DFT results

tetragonal Ba2SeS (space group I41/amd)
functional: r²SCAN and r²SCAN+rVV10
static dielectric constant ε0: 12.6